Within optB88-vdW, Ta8AlGaGe2 (P422, No. 89) (remark: doubtful: it includes the strain energy of another functional's geometry) is found to have an alloy formation enthalpy from the I422 parent compounds Ta4AlGe and Ta4GaGe of 0.183 meV atom⁻¹.